DFT results

According to GAM, Bi4O7 (P-1) (remark: doubtful) has a hole effective mass (harmonic mean over directions) of 2.086 m_0. According to GAM, SnTiPbBaO6 (Pmmm, no. 47) (remark: doubtful) has a hole effective mass (harmonic mean over directions) of 1.726 m_0. At the r2SCAN level, Ga2AlCu4BS8 (C2, no. 5) shows a hole effective mass (harmonic mean over directions) of 0.843 m_0 and a formation energy referenced to the I-4 phases of Cu2AlGaS4 and Cu2GaBS4 of 16.45 meV per atom. At the r2SCAN-L level, Sr2BaO3 (Immm, no. 71) (remark: doubtful) shows a hole effective mass (harmonic mean over directions) of 1.019 m_0. According to BEEF-vdW, a freestanding sheet of As2O3 (C2, no. 5) (1 monolayer) has a hole effective mass (harmonic mean over directions) of 1.309 m_0. At the r2SCAN level, ordered Mg0.25Cd0.75Se (P-43m, no. 215) shows a hole effective mass (harmonic mean over directions) of 0.331 m_0, a G_VRH of 15.81 GPa, a polycrystalline Young's modulus (Hill) of 43.03 GPa, a second-order elastic constant C11 of 63.29 GPa, a second-order elastic constant C12 of 45.62 GPa and a second-order elastic constant C44 of 23.33 GPa. According to LDA, ZrKSe2F (P2_1/m, no. 11) (remark: doubtful) has a hole effective mass (harmonic mean over directions) of 0.371 m_0. At the PBEsol level, AgYS2 (P-42_1m, no. 113) shows a hole effective mass (harmonic mean over directions) of 0.627 m_0, a G_VRH of 32.89 GPa, a polycrystalline Young's modulus (Hill) of 85.44 GPa, a second-order elastic constant C11 of 112.6 GPa, a second-order elastic constant C12 of 58.12 GPa and a second-order elastic constant C13 of 51.19 GPa. At the HSE06+D3 level, a freestanding sheet of NiO2 (P6_3mc, no. 186) (1 monolayer) (remark: doubtful: two programs disagree under rVV10) shows a hole effective mass (harmonic mean over directions) of 1.575 m_0. According to r2SCAN+SOC, Sn2ZnBeAs4 (I-4, no. 82) has a hole effective mass (harmonic mean over directions) of 0.116 m_0. According to r2SCAN, Cd6K3Rb3As5P (P31m, no. 157) (remark: doubtful: the gap is so narrow that the bands may be inverted) has a hole effective mass (harmonic mean over directions) of 0.056 m_0. At the rVV10 level, a freestanding sheet of orthorhombic CuGeO3 (Pmma, no. 51) (1 monolayer) (remark: not the ground state; doubtful: the gap is so narrow that the bands may be inverted) shows a hole effective mass (harmonic mean over directions) of 1.437 m_0. According to r2SCAN, Cr2CuAgSbS6 (C2) has a hole effective mass (harmonic mean over directions) of 0.925 m_0, a G_VRH of 15.33 GPa, a polycrystalline Young's modulus (Hill) of 42.25 GPa, a maximum site-projected spin moment of 2.761 Bohr magnetons, a formation energy referenced to the C2/m phases of Cr2Ag2SbS6 and Cr2Cu2SbS6 of 8.567 meV per atom and a Hill-averaged Poisson ratio of 0.378. At the mBJ level, Al4SrBaS4Se4 (C222, no. 21) shows a hole effective mass (harmonic mean over directions) of 0.996 m_0. According to TASK, Ca2CdAsSb (Cmc21) has a hole effective mass (harmonic mean over directions) of 0.501 m_0. According to r2SCAN, Al4PbBaS8 (P422, no. 89) has a hole effective mass (harmonic mean over directions) of 1.827 m_0 and a formation energy referenced to the P4/nbm phases of BaAl2S4 and PbAl2S4 of 4.755 meV per atom.